Simulation summary

Calculations on MgCdS2 (space group R3m) (+1% biaxial strain in the (0001) plane) with HSE06@PBE yield a calculated band gap of 2.9 eV.